TASK gives an N dangling bond (backed by two Si) near the interface of SiO2 on Si3N4 (model 2) (at a depth of 5.1 Å in amorphous Si3N4 from interface 1) (remark: one site in one model; shallow levels aren't counted) an energetically favored charge state with the Fermi level at the top of the valence band of amorphous Si3N4 of 0.00 e and a stable charge state with the Fermi level at the conduction band minimum of a-Si3N4 of -1 e.